Relaxed structures from a DFT study of the reaction Si-O + HCl → Si-Cl + H-O of one molecule with one Si-O bond in amorphous Hf2Si2O5N2

They can include metastable forms, forms that only their symmetry keeps from distorting, and reference structures, such as a clean host or a free molecule. Many lattices were held, and may come from another functional. Learned potentials proposed many of the starting structures, and made any amorphous part.

A cell of the film with the gas or its products, at a minimum along the reaction's path (1 Cl, 1 H, 20 Hf, 20 N, 50 O and 20 Si atoms), relaxed in r2SCAN+rVV10:
112
Lattice="11.173 -0.1768 -0.0694 -0.1798 10.9036 -0.0753 -0.0705 -0.0753 11.4822" pbc="T T T"
Si 7.169 10.146 -0.102
O 7.958 0.752 0.238
O 3.451 8.678 0.238
O 4.86 4.942 0.454
O 9.601 6.079 0.482
N 5.831 7.473 0.502
Hf 9.814 8.154 0.639
O 4.092 0.274 0.958
N 6.592 3.172 1.026
O 0.707 4.676 0.974
Hf 3.847 6.686 1.063
H 9.424 -0.036 1.183
Si 7.548 1.871 1.421
O 6.909 9.782 1.524
O 9.91 10.226 1.456
O 1.336 1.566 1.808
Si 6.719 8.142 1.754
O 9.051 2.176 2.016
O 0.047 7.633 2.012
O 8.279 7.651 2.006
Si 0.393 0.245 2.108
O 3.233 4.956 2.192
Hf 1.88 3.512 2.325
Hf 5.051 3.923 2.441
Hf 10.525 5.461 2.367
O 3.647 2.411 2.514
Hf 3.213 0.455 2.725
O 6.696 1.235 2.654
O 5.86 5.695 2.858
N 3.219 7.579 2.863
N 1.242 10.109 2.857
O 8.763 5.135 3.053
N 11.064 3.6 3.222
Si 10.015 2.291 3.3
O 10.814 0.811 3.413
N 6.214 8.227 3.405
Hf 1.363 8.086 3.575
N 4.346 10.008 3.634
Si 4.503 8.239 3.717
Hf 6.424 10.563 3.686
Hf 7.43 6.365 3.808
O 5.402 3.606 4.396
O 2.216 3.694 4.358
N 0.143 6.408 4.51
O 8.152 10.734 4.576
O 10.745 8.766 4.656
O 9.329 2.325 4.774
N 2.669 0.873 4.864
Hf 0.596 10.738 4.963
O 8.787 7.011 5.273
O 4.335 7.87 5.319
O 1.994 9.218 5.32
Si 2.33 2.422 5.392
Hf 0.184 4.341 5.37
Si 10.361 7.382 5.423
O 5.762 0.72 5.522
Si 9.045 0.901 5.637
Hf 3.802 10.139 5.635
Si 5.681 4.382 5.749
N 6.784 5.697 5.763
O 0.806 2.497 5.972
N 10.428 0.222 6.3
O 4.37 5.338 6.34
O 3.276 2.963 6.592
O 1.744 5.19 6.623
O 8.024 1.47 6.741
Si 6.395 1.543 6.821
O 5.479 9.325 6.774
Hf 5.57 7.276 6.941
N 5.929 3.22 6.984
Si 3.157 4.5 7.037
N 10.189 4.675 6.971
Hf 8.425 5.895 7.165
N 10.334 7.386 7.2
O 3.671 0.088 7.518
O 7.566 7.761 7.83
Si 10.814 0.34 7.933
Hf 0.626 6.204 8.007
O 1.226 0.118 8.18
O 6.118 0.852 8.257
O 7.982 3.991 8.363
O 6.172 5.671 8.4
Si 6.334 4.008 8.454
O 10.665 1.767 8.645
O 3.277 4.557 8.633
O 1.883 7.612 8.564
Hf 5.038 10.061 8.595
O 9.72 10.198 8.678
Si 2.689 0.425 8.787
Hf 10.002 3.537 8.791
O 5.06 7.891 8.851
Hf 9.364 8.332 8.85
O 3.034 1.928 9.261
O 8.798 6.249 9.452
N 0.386 4.947 9.597
Si 3.591 3.374 9.731
N 3.142 10.141 9.747
N 5.376 3.455 9.809
Hf 6.528 7.272 10.11
O 10.801 7.901 10.328
Hf 1.782 8.277 10.377
N 5.635 9.988 10.592
O 9.229 3.715 10.657
N 8.09 8.755 10.746
Si 8.779 5.229 10.766
O 7.127 5.273 10.922
O 2.558 3.748 10.955
Si 1.388 4.976 10.994
N 2.169 6.458 11.242
Si 4.036 10.018 11.224
Si 6.011 4.075 11.279
Cl 0.723 10.558 11.254

A cell of the film after the reaction (1 Cl, 1 H, 20 Hf, 20 N, 50 O and 20 Si atoms), relaxed in r2SCAN+rVV10:
112
Lattice="11.173 -0.1768 -0.0694 -0.1798 10.9036 -0.0753 -0.0705 -0.0753 11.4822" pbc="T T T"
Si 7.181 10.193 -0.108
O 7.806 0.847 0.139
O 3.41 8.663 0.255
O 4.86 4.973 0.443
O 9.613 6.135 0.448
N 5.822 7.501 0.554
Hf 9.862 8.214 0.605
O 0.702 4.663 0.944
O 4.115 0.252 0.975
N 6.614 3.247 1.041
Hf 3.843 6.686 1.081
Si 7.527 1.896 1.392
O 6.934 9.829 1.524
O 1.352 1.518 1.803
Si 6.753 8.188 1.766
O 9.859 10.03 1.816
O 9.03 2.15 2.012
O 0.101 7.614 1.972
O 8.312 7.696 2.001
Si 0.371 0.21 2.149
O 3.212 4.949 2.175
Hf 1.868 3.495 2.3
Hf 10.523 5.474 2.327
Hf 5.048 3.932 2.435
O 3.645 2.418 2.495
O 6.649 1.273 2.627
Hf 3.212 0.465 2.733
H 9.346 10.017 2.651
O 5.812 5.72 2.882
N 3.231 7.576 2.879
N 1.277 10.115 2.892
O 8.752 5.154 3.008
N 11.053 3.609 3.193
Si 10.002 2.303 3.28
O 10.832 0.837 3.434
N 6.239 8.257 3.411
Hf 1.367 8.077 3.561
N 4.343 10.006 3.639
Si 4.524 8.241 3.717
Hf 6.396 10.611 3.671
Hf 7.422 6.366 3.793
O 2.201 3.68 4.338
O 5.401 3.591 4.387
N 0.138 6.411 4.49
O 8.373 -0.145 4.55
O 10.735 8.774 4.616
O 9.333 2.344 4.768
N 2.685 0.874 4.878
Hf 0.627 10.73 4.981
O 8.781 7.014 5.249
Hf 0.179 4.338 5.349
O 4.359 7.875 5.319
Si 2.328 2.424 5.39
Si 10.355 7.388 5.391
O 1.99 9.206 5.351
O 5.76 0.713 5.518
Si 9.054 0.901 5.602
Hf 3.803 10.124 5.642
Si 5.68 4.372 5.738
N 6.788 5.681 5.742
O 0.805 2.498 5.973
N 10.425 0.215 6.287
O 4.373 5.335 6.329
O 3.276 2.97 6.584
O 1.742 5.188 6.611
O 8.012 1.423 6.71
Si 6.389 1.534 6.821
O 5.464 9.334 6.797
Hf 5.579 7.272 6.947
N 5.929 3.211 6.98
Si 3.157 4.507 7.032
N 10.189 4.679 6.954
Hf 8.418 5.887 7.144
N 10.343 7.401 7.163
O 3.621 0.048 7.54
O 7.561 7.765 7.787
Si 10.772 0.344 7.929
Hf 0.614 6.203 7.987
O 1.182 0.134 8.245
O 6.093 0.837 8.253
O 7.981 3.987 8.341
Si 6.336 4.019 8.443
O 6.181 5.678 8.372
O 1.935 7.568 8.53
O 10.602 1.768 8.636
O 3.291 4.555 8.627
Hf 4.998 10.056 8.604
O 9.678 10.194 8.657
Si 2.66 0.43 8.811
Hf 9.992 3.555 8.791
O 5.021 7.889 8.845
Hf 9.356 8.315 8.802
O 3.061 1.928 9.252
O 8.844 6.239 9.393
N 0.408 4.929 9.57
Si 3.612 3.378 9.728
N 5.395 3.474 9.813
N 3.071 10.157 9.81
Hf 6.479 7.372 10.164
O 10.843 7.866 10.231
Hf 1.786 8.22 10.338
N 5.628 9.889 10.595
O 9.217 3.758 10.653
Si 8.78 5.279 10.742
N 8.101 8.779 10.744
O 7.127 5.343 10.904
O 2.571 3.73 10.95
Si 1.398 4.957 10.972
N 2.188 6.433 11.218
Si 4.023 9.988 11.246
Si 6.029 4.125 11.277
Cl 0.275 10.453 11.395

A cell of the film after the reaction (1 Cl, 1 H, 20 Hf, 20 N, 50 O and 20 Si atoms), relaxed in r2SCAN+rVV10:
112
Lattice="11.4538 0.45 -0.1206 0.4542 11.0337 -0.2322 -0.1188 -0.2239 11.1051" pbc="T T T"
O 10.338 7.354 -0.175
O 4.245 9.979 -0.162
N 7.697 6.589 -0.059
O 1.94 6.709 -0.118
N 7.39 10.024 -0.147
Hf 5.317 0.287 -0.045
O 0.845 2.367 -0.044
Si 10.328 0.73 0.057
N 4.593 7.081 0.249
Si 7.635 4.9 0.421
Hf 3.028 8.383 0.683
Hf 2.24 0.86 0.841
Hf 10.82 3.876 0.809
Si 6.186 6.865 0.823
O 9.439 1.829 0.867
O 0.694 8.554 0.993
O 0.19 0.115 1.13
O 4.145 1.37 1.27
O 3.042 4.315 1.262
O 8.823 4.326 1.375
N 6.27 5.225 1.409
O 11.627 5.489 1.392
Si 7.31 9.515 1.469
Hf 11.276 7.369 1.819
O 6.606 8.093 1.811
N 2.731 10.216 1.883
O 6.193 10.656 1.868
O 6.636 2.564 2.105
O 8.725 9.623 2.179
O 1.765 2.226 2.53
Hf 0.727 9.918 2.622
Hf 8.571 2.303 2.666
Si 2.805 3.557 2.653
O 1.675 7.056 2.745
O 10.502 3.483 2.925
O 4.151 8.423 3.017
Hf 5.46 1.235 3.214
O 4.286 3.081 3.238
Hf 6.018 4.308 3.186
O 10.906 9.032 3.262
Si 3.548 9.949 3.319
N 10.458 0.82 3.605
O 7.594 0.856 3.742
O 5.007 5.896 3.835
O 10.863 6.443 3.791
N 7.972 3.866 4.044
N 2.13 4.393 4.002
Hf 9.354 10.281 3.966
Hf 0.238 1.89 4.132
N 4.055 0.099 4.311
Si 4.51 7.365 4.279
Hf 9.74 4.863 4.375
N 2.139 9.939 4.418
Hf 1.412 6.3 4.512
O 8.163 8.968 4.821
O 5.929 2.596 5.107
O 5.691 8.084 5.064
N 3.092 7.36 5.208
N 10.58 3.313 5.501
Si 2.435 3.796 5.54
O 1.937 2.198 5.574
Si 2.31 8.772 5.732
Si 6.965 8.651 5.838
Hf 2.936 0.373 5.965
O 0.837 7.986 6.033
O 10.338 10.21 5.986
Hf 7.896 3.036 6.109
O 8.697 5.315 6.074
O 3.897 3.883 6.235
O 1.643 4.993 6.377
O 8.01 1.1 6.525
Si 5.062 2.804 6.482
O 6.5 10.024 6.528
O 9.988 7.527 6.641
Si 10.903 8.847 6.72
O 4.399 1.378 6.944
O 7.403 7.49 6.904
N 2.952 9.774 6.926
Si 8.731 6.585 7.124
Si 10.801 3.372 7.192
N 6.29 3.094 7.609
O 11.362 4.759 7.731
N 9.231 3.064 7.831
Hf 6.277 0.507 7.94
Hf 9.552 0.544 7.868
O 0.304 1.677 7.875
Si 1.31 5.211 8.044
H 3.62 5.509 7.975
O 11.12 9.483 8.203
O 2.891 5.886 8.497
O 0.543 6.523 8.582
N 8.834 5.851 8.653
N 8.446 10.933 8.674
O 5.351 10.508 8.849
Hf 3.398 9.891 8.944
Cl 2.167 3.434 9.076
Si 8.907 4.168 9.108
O 8.742 8.319 9.273
Si 6.05 3.257 9.357
Si 0.624 1.348 9.546
N 10.604 0.997 9.622
N 2.085 0.528 9.786
O 5.777 1.682 9.8
O 4.856 4.238 9.758
O 2.081 8.737 9.941
Si 8.562 9.802 9.911
N 7.516 3.765 10.05
Si 8.821 6.883 10.035
Hf 0.281 7.832 10.013
O 10.127 4.191 10.155
O 9.993 10.039 10.748
Hf 3.381 5.22 10.764

A cell of the film with the gas or its products, at a minimum along the reaction's path (1 Cl, 1 H, 20 Hf, 20 N, 50 O and 20 Si atoms), relaxed in r2SCAN+rVV10:
112
Lattice="11.173 -0.1768 -0.0694 -0.1798 10.9036 -0.0753 -0.0705 -0.0753 11.4822" pbc="T T T"
Si 7.208 10.191 -0.079
O 7.781 0.858 0.139
O 3.386 8.683 0.324
O 4.875 4.998 0.428
O 9.655 6.107 0.499
N 5.794 7.514 0.598
Hf 9.839 8.269 0.744
O 4.118 0.266 0.917
N 6.642 3.284 1.045
O 0.735 4.633 0.964
Hf 3.835 6.693 1.13
O 10.29 10.153 1.202
Si 7.525 1.911 1.392
O 6.954 9.83 1.551
O 1.353 1.476 1.794
Si 6.73 8.191 1.809
O 9.018 2.172 2.015
O 0.087 7.61 2.076
O 8.281 7.678 2.056
Si 0.374 0.222 2.235
O 3.233 4.929 2.177
Hf 1.888 3.474 2.332
Hf 5.073 3.926 2.447
Hf 10.542 5.467 2.35
O 3.659 2.404 2.49
O 6.612 1.296 2.605
Hf 3.222 0.44 2.716
O 5.856 5.709 2.885
N 3.228 7.562 2.938
N 1.29 10.119 2.951
O 8.79 5.164 3.081
N 11.077 3.583 3.203
Si 9.994 2.297 3.278
O 10.764 0.799 3.445
N 6.222 8.264 3.449
Hf 1.371 8.093 3.648
N 4.338 10.015 3.66
Hf 6.39 10.623 3.652
Hf 7.443 6.386 3.826
Si 4.512 8.254 3.769
O 5.41 3.615 4.405
O 2.238 3.708 4.364
O 8.285 -0.083 4.598
N 0.147 6.405 4.57
O 10.786 8.786 4.714
O 9.322 2.39 4.762
N 2.726 0.898 4.86
Hf 0.643 10.769 5.075
O 8.788 7.048 5.297
Si 2.352 2.43 5.39
Hf 0.165 4.323 5.362
O 4.358 7.901 5.372
O 2.033 9.244 5.408
O 5.734 0.769 5.542
Si 10.368 7.4 5.46
Si 9.002 0.96 5.601
Si 5.687 4.416 5.747
Hf 3.818 10.202 5.671
N 6.795 5.723 5.779
O 0.805 2.442 5.908
N 10.344 0.23 6.246
O 4.359 5.355 6.317
O 3.249 2.957 6.638
O 1.734 5.163 6.637
O 7.998 1.525 6.724
Si 6.376 1.59 6.835
O 5.522 9.377 6.797
N 5.907 3.262 6.998
Si 3.164 4.512 7.024
N 10.192 4.659 6.981
Hf 5.591 7.309 6.964
Hf 8.454 5.928 7.193
N 10.325 7.39 7.232
O 3.66 0.14 7.603
O 1.228 0.09 7.819
Si 10.78 0.341 7.849
O 7.578 7.782 7.924
Hf 0.596 6.17 8.001
O 6.112 0.916 8.286
O 7.992 4.014 8.357
Si 6.358 4.061 8.442
O 6.175 5.707 8.402
O 10.702 1.781 8.548
O 3.327 4.575 8.624
O 1.843 7.582 8.587
Hf 5.059 10.1 8.595
O 9.722 10.199 8.626
Si 2.531 0.246 8.827
Hf 9.996 3.532 8.809
O 4.993 7.906 8.829
Hf 9.378 8.346 8.92
O 2.93 1.92 9.406
O 9.03 6.202 9.407
N 0.433 4.894 9.593
N 3.193 10.022 9.724
Si 3.704 3.489 9.76
N 5.439 3.494 9.83
H 2.26 1.952 10.144
Hf 6.429 7.445 10.191
Hf 1.782 8.251 10.389
O 10.87 8.099 10.451
Cl 1.007 0.28 10.623
N 5.669 9.827 10.604
O 9.217 3.743 10.669
Si 8.838 5.285 10.77
N 8.101 8.767 10.778
O 7.174 5.398 10.896
O 2.609 3.736 10.953
Si 1.402 4.969 10.999
N 2.191 6.44 11.246
Si 4.05 9.952 11.235
Si 6.081 4.184 11.296

A cell of the film after the reaction (1 Cl, 1 H, 20 Hf, 20 N, 50 O and 20 Si atoms), relaxed in r2SCAN+rVV10:
112
Lattice="11.173 -0.1768 -0.0694 -0.1798 10.9036 -0.0753 -0.0705 -0.0753 11.4822" pbc="T T T"
Si 7.175 10.203 -0.095
O 7.759 0.867 0.126
O 3.384 8.649 0.348
O 4.9 4.991 0.446
O 9.694 6.134 0.489
N 5.795 7.521 0.586
Hf 9.855 8.29 0.738
O 0.756 4.589 0.948
O 4.121 0.245 0.981
N 6.678 3.307 1.049
Hf 3.851 6.665 1.149
O 10.319 10.182 1.148
Si 7.531 1.916 1.389
O 6.923 9.847 1.538
O 1.343 1.469 1.835
Si 6.726 8.206 1.794
O 9.022 2.142 2.022
O 8.283 7.711 2.037
O 0.084 7.614 2.068
O 3.236 4.901 2.179
Si 0.359 0.219 2.252
Hf 1.878 3.455 2.346
Hf 10.553 5.458 2.339
Hf 5.081 3.905 2.441
O 3.653 2.397 2.517
O 6.602 1.317 2.601
Hf 3.192 0.438 2.75
O 5.85 5.704 2.883
O 8.788 5.193 3.04
N 3.225 7.533 2.953
N 1.272 10.109 2.955
N 11.036 3.564 3.232
Si 9.955 2.268 3.322
N 6.209 8.264 3.431
O 10.733 0.769 3.467
Hf 1.371 8.09 3.645
Hf 6.341 10.627 3.624
N 4.31 9.999 3.663
Hf 7.439 6.4 3.804
Si 4.503 8.249 3.768
O 5.429 3.619 4.401
O 2.213 3.695 4.374
N 0.156 6.406 4.559
O 8.025 10.74 4.557
O 10.758 8.781 4.675
O 9.22 2.307 4.78
N 2.69 0.878 4.884
Hf 0.605 10.751 5.093
O 8.798 7.038 5.282
Si 2.321 2.415 5.401
Hf 0.187 4.343 5.364
Si 10.372 7.404 5.445
O 4.366 7.921 5.381
O 1.997 9.217 5.405
O 5.644 0.788 5.527
Si 8.92 0.882 5.636
Si 5.692 4.442 5.731
Hf 3.785 10.18 5.687
N 6.795 5.751 5.763
O 0.772 2.431 5.915
N 10.283 0.159 6.257
O 4.363 5.366 6.302
O 3.251 2.957 6.615
O 1.752 5.159 6.636
O 7.891 1.384 6.785
Si 6.28 1.599 6.818
O 5.522 9.404 6.826
N 5.919 3.296 6.99
Si 3.185 4.509 7.026
N 10.204 4.699 6.959
Hf 5.612 7.33 6.952
Hf 8.463 5.956 7.173
N 10.342 7.424 7.219
O 3.52 -0.051 7.632
O 1.184 0.165 7.864
Si 10.736 0.351 7.851
O 7.594 7.816 7.904
Hf 0.611 6.178 7.984
O 5.798 0.993 8.267
O 8.015 4.056 8.315
O 10.514 1.82 8.424
Si 6.387 4.105 8.432
O 6.217 5.752 8.384
O 3.376 4.571 8.617
O 1.898 7.543 8.574
Hf 4.924 10.017 8.624
H 4.497 1.612 8.709
O 9.754 10.227 8.721
Hf 9.995 3.585 8.803
O 4.965 7.892 8.831
Si 2.466 0.366 8.931
Hf 9.393 8.366 8.905
O 3.567 1.876 9.144
O 9.063 6.227 9.402
N 0.463 4.905 9.578
Si 3.765 3.459 9.745
N 5.516 3.563 9.832
N 3.06 10.038 9.82
Hf 6.435 7.447 10.191
Hf 1.814 8.165 10.389
O 10.918 8.155 10.449
Cl 1.205 1.022 10.512
N 5.617 9.857 10.6
O 9.21 3.773 10.665
Si 8.861 5.32 10.769
N 8.081 8.781 10.768
O 2.643 3.675 10.89
O 7.203 5.452 10.914
Si 1.449 4.902 10.978
Si 6.125 4.217 11.304
N 2.232 6.374 11.256
Si 4 9.953 11.278

A cell of the film with the gas or its products, at a minimum along the reaction's path (1 Cl, 1 H, 20 Hf, 20 N, 50 O and 20 Si atoms), relaxed in r2SCAN+rVV10:
112
Lattice="11.4538 0.45 -0.1206 0.4542 11.0337 -0.2322 -0.1188 -0.2239 11.1051" pbc="T T T"
O 10.388 7.362 -0.193
N 7.71 6.643 -0.029
Si 10.144 0.792 0.138
O 1.747 6.681 0.198
N 4.526 7.006 0.273
Si 7.687 4.963 0.53
Hf 2.994 8.358 0.675
Si 6.141 6.862 0.834
Hf 2.173 0.935 0.873
Hf 10.819 3.841 0.855
O 0.699 8.735 0.886
O 9.2 1.811 0.959
O 0.038 0.329 1.207
O 4.122 1.374 1.152
O 2.96 4.254 1.348
Si 7.269 9.508 1.357
O 8.884 4.392 1.478
N 6.334 5.292 1.522
O 0.242 4.937 1.571
Hf 11.535 7.326 1.642
O 6.172 10.687 1.702
O 6.517 8.143 1.773
N 2.697 10.252 1.801
O 8.655 9.695 2.094
O 6.63 2.672 2.211
O 1.74 2.219 2.634
Hf 0.672 9.989 2.597
Hf 8.557 2.319 2.813
Si 2.775 3.566 2.771
O 1.769 7.205 2.792
Hf 5.422 1.238 3.04
O 10.543 3.455 2.999
O 4.125 8.487 3.007
O 10.877 9.067 3.131
Si 3.513 10.009 3.25
O 4.269 3.065 3.297
Hf 6.019 4.366 3.311
N 10.371 0.849 3.682
O 10.928 6.495 3.742
O 7.47 0.841 3.763
O 4.904 5.946 3.846
Hf 9.3 10.264 3.889
N 8.062 3.93 4.108
N 2.105 4.453 4.088
N 4.074 0.126 4.198
Hf 0.241 1.862 4.243
Si 4.466 7.435 4.283
Hf 9.838 4.914 4.374
N 2.11 10.088 4.359
Hf 1.407 6.401 4.534
O 8.15 8.956 4.798
O 5.684 8.107 5.055
O 5.982 3.22 5.249
N 3.06 7.503 5.235
N 10.729 3.444 5.608
Si 2.365 3.903 5.65
O 1.974 2.255 5.67
Si 2.265 8.928 5.691
Si 6.951 8.683 5.829
Hf 3.072 0.464 5.902
O 0.785 8.151 5.987
O 10.233 10.323 5.971
O 8.777 5.406 6.093
Hf 7.874 3.294 6.212
O 3.797 4.038 6.364
O 1.508 5.124 6.443
O 6.489 10.067 6.503
O 7.918 1.318 6.577
O 4.637 1.494 6.641
Si 5.065 3.086 6.583
O 9.958 7.658 6.646
Si 10.861 8.99 6.702
O 7.385 7.538 6.925
N 2.926 9.932 6.873
Si 8.741 6.676 7.149
Si 10.875 3.381 7.304
Hf 9.463 0.666 7.847
N 6.244 3.266 7.772
Hf 6.237 0.591 7.882
N 9.283 3.158 7.897
O 0.285 1.573 7.956
H 2.082 2.061 8.088
Si 1.218 5.34 8.12
O 0.227 4.062 8.229
O 11.134 9.667 8.169
O 0.4 6.66 8.49
N 8.398 10.903 8.582
N 8.853 5.886 8.658
O 5.17 10.658 8.724
Cl 3.065 2.513 8.808
Hf 3.293 9.813 8.921
O 2.555 5.267 8.957
Si 8.904 4.224 9.19
O 8.887 8.324 9.242
Si 6.07 3.255 9.518
Si 0.452 1.238 9.644
N 10.346 1.15 9.721
O 5.908 1.629 9.835
O 2.148 8.412 9.794
Hf 11.636 8.426 9.845
Si 8.534 9.8 9.831
N 1.746 0.217 9.954
O 4.819 4.053 10.116
Si 8.848 6.897 10.059
N 7.535 3.816 10.158
O 10.084 4.322 10.276
O 9.93 10.069 10.737
Hf 3.274 5.146 10.842
O 4.147 9.618 10.834
N 7.207 9.706 10.817
Hf 5.142 -0.001 10.945
O 0.771 2.272 10.93

A cell of the film after the reaction (1 Cl, 1 H, 20 Hf, 20 N, 50 O and 20 Si atoms), relaxed in r2SCAN+rVV10:
112
Lattice="11.4538 0.45 -0.1206 0.4542 11.0337 -0.2322 -0.1188 -0.2239 11.1051" pbc="T T T"
O 10.369 7.388 -0.168
O 4.466 9.664 -0.241
N 7.459 10.061 -0.189
N 7.678 6.673 -0.081
Si 10.396 0.919 -0.012
O 1.094 2.599 0.056
O 1.75 6.725 0.166
N 4.503 6.963 0.282
Si 7.672 5.005 0.489
Hf 3.033 8.364 0.685
O 9.425 1.972 0.781
Hf 10.833 3.916 0.835
Si 6.125 6.877 0.812
O 0.714 8.764 0.931
O 0.164 0.362 1.205
Hf 2.288 1.01 1.169
O 4.243 1.347 1.326
O 2.985 4.274 1.429
Si 7.338 9.508 1.414
O 8.884 4.507 1.464
N 6.322 5.299 1.492
O 0.267 5.005 1.562
Hf 11.53 7.382 1.684
O 6.54 8.142 1.748
O 6.229 10.649 1.824
N 2.784 10.226 1.882
O 6.638 2.629 2.13
O 8.744 9.608 2.135
Hf 0.719 10.039 2.628
Hf 8.579 2.334 2.684
O 1.727 2.302 2.794
O 1.787 7.205 2.818
O 10.485 3.52 2.939
Si 2.792 3.629 2.87
Hf 5.488 1.226 3.149
O 4.195 8.46 3.105
O 10.952 9.132 3.22
O 4.278 3.077 3.334
Hf 5.998 4.341 3.251
Si 3.575 9.973 3.348
O 7.556 0.856 3.709
N 10.386 0.91 3.662
O 10.903 6.567 3.677
O 5.001 5.938 3.938
Hf 9.339 10.285 3.919
N 7.963 3.873 4.039
N 2.177 4.56 4.154
Hf 9.636 5.067 4.199
N 4.09 0.14 4.296
Hf 0.147 1.992 4.306
Si 4.503 7.411 4.382
N 2.15 10.047 4.427
Hf 1.381 6.442 4.568
O 8.133 8.958 4.765
O 5.919 2.973 5.221
O 5.665 8.124 5.205
N 3.074 7.471 5.305
N 10.596 3.799 5.442
O 1.947 2.31 5.574
Si 2.379 3.937 5.694
Si 2.294 8.906 5.77
Si 6.976 8.748 5.858
Hf 2.988 0.482 5.952
O 8.568 5.473 5.996
O 0.807 8.121 6.028
O 10.223 10.25 5.981
Hf 7.82 3.247 6.128
O 8.031 1.289 6.497
O 3.801 3.987 6.452
O 1.505 5.11 6.511
O 6.575 10.167 6.487
Si 5.04 2.986 6.598
O 9.995 7.576 6.613
Si 10.866 8.928 6.716
O 4.521 1.452 6.835
O 11.248 1.817 6.803
O 7.432 7.672 7.006
N 2.887 9.943 6.973
Si 10.673 3.454 7.073
Si 8.703 6.681 7.114
H 0.658 1.188 7.348
Hf 9.544 0.652 7.786
N 6.25 3.175 7.757
N 9.193 3.185 7.838
Hf 6.278 0.622 7.953
O 0.103 3.923 8.148
Si 1.129 5.2 8.164
O 11.144 9.605 8.172
Cl 2.191 2.145 8.37
N 8.852 5.924 8.639
O 0.395 6.561 8.562
N 8.477 11.036 8.65
O 5.306 10.586 8.787
Hf 3.426 9.82 9.01
O 2.396 4.944 9.064
Si 8.88 4.252 9.152
O 8.905 8.409 9.29
N 10.815 1.242 9.54
Si 6.032 3.245 9.514
O 2.17 8.478 9.817
Si 0.94 1.356 9.876
O 5.86 1.635 9.883
Si 8.628 9.909 9.875
Si 8.839 6.954 10.045
Hf 0.231 7.941 9.996
N 7.506 3.842 10.128
O 4.747 4.026 10.053
O 10.084 4.292 10.221
N 2.112 0.239 10.304
O 10.094 10.222 10.648
Hf 5.634 11.015 10.812
Hf 3.242 5.096 10.883

A cell of the film with the gas or its products, at a minimum along the reaction's path (1 Cl, 1 H, 20 Hf, 20 N, 50 O and 20 Si atoms), relaxed in r2SCAN+rVV10:
112
Lattice="11.173 -0.1768 -0.0694 -0.1798 10.9036 -0.0753 -0.0705 -0.0753 11.4822" pbc="T T T"
Si 7.178 10.193 -0.108
O 7.759 0.855 0.1
O 3.417 8.687 0.353
O 4.876 4.968 0.505
O 9.648 6.138 0.493
N 5.809 7.502 0.567
Hf 9.841 8.259 0.699
O 4.253 0.273 1.034
O 0.72 4.626 1.023
O 10.451 10.147 0.979
N 6.613 3.238 1.085
Hf 3.864 6.681 1.146
Si 7.561 1.888 1.379
O 6.922 9.849 1.526
O 1.456 1.436 1.619
O 9.111 2.163 1.849
Si 6.727 8.214 1.765
Si 0.507 0.173 2.065
O 0.06 7.572 2.058
O 8.289 7.757 2.053
O 3.196 4.908 2.217
Hf 1.87 3.446 2.354
Hf 10.494 5.426 2.353
Hf 5.06 3.94 2.476
O 3.658 2.413 2.587
O 6.801 1.267 2.691
Hf 3.265 0.442 2.752
N 1.368 10.061 2.84
O 5.807 5.739 2.915
N 3.227 7.534 2.942
O 8.689 5.244 2.963
Si 9.979 2.119 3.203
O 10.887 0.699 3.287
N 10.964 3.501 3.287
N 6.188 8.267 3.4
Hf 1.361 8.047 3.587
N 4.35 10.008 3.683
Hf 6.397 10.578 3.703
Hf 7.392 6.47 3.825
Si 4.496 8.247 3.762
O 9.048 1.684 4.442
O 2.168 3.692 4.393
O 5.496 3.654 4.433
H 7.868 3.622 4.539
N 0.132 6.385 4.554
O 10.739 8.745 4.609
N 2.643 0.876 4.88
O 7.945 10.242 4.857
Hf 0.595 10.712 4.94
O 8.794 6.996 5.307
Si 2.268 2.41 5.427
Hf 0.192 4.385 5.396
O 4.324 7.923 5.371
O 1.97 9.223 5.357
O 5.679 0.771 5.533
Cl 8.695 3.906 5.521
Si 10.364 7.396 5.451
Si 8.922 0.558 5.647
Hf 3.777 10.158 5.683
Si 5.653 4.472 5.791
N 6.664 5.872 5.793
O 0.727 2.465 5.961
N 10.409 0.106 6.304
O 4.309 5.338 6.373
O 3.223 2.937 6.629
O 7.972 1.334 6.715
O 1.74 5.182 6.682
Si 6.353 1.561 6.832
O 5.445 9.384 6.842
N 5.949 3.272 7.004
Hf 5.534 7.321 6.983
Si 3.136 4.474 7.093
N 10.289 4.748 7.131
Hf 8.412 5.949 7.199
N 10.347 7.451 7.227
O 3.519 0.001 7.606
O 7.555 7.797 7.908
Si 10.723 0.345 7.951
Hf 0.624 6.202 8.063
O 5.998 0.89 8.266
O 1.106 0.138 8.399
O 7.991 4.023 8.41
O 6.18 5.709 8.424
Si 6.346 4.049 8.492
O 10.561 1.815 8.552
O 1.952 7.591 8.596
Hf 4.951 10.087 8.637
O 3.294 4.532 8.682
O 9.573 10.264 8.707
Si 2.601 0.43 8.902
Hf 10.009 3.593 8.883
O 4.959 7.91 8.882
Hf 9.366 8.372 8.891
O 3.066 1.923 9.306
O 8.939 6.257 9.449
N 0.438 4.954 9.673
Si 3.627 3.367 9.789
N 5.408 3.489 9.86
N 3.014 10.183 9.93
Hf 6.454 7.394 10.162
O 10.917 8.135 10.393
Hf 1.826 8.217 10.399
N 5.624 9.865 10.597
O 9.209 3.772 10.732
Si 8.794 5.303 10.799
N 8.084 8.764 10.772
O 7.138 5.366 10.934
O 2.598 3.723 11.018
Si 1.428 4.953 11.059
Si 6.05 4.137 11.324
N 2.211 6.431 11.305
Si 4.046 9.994 11.309
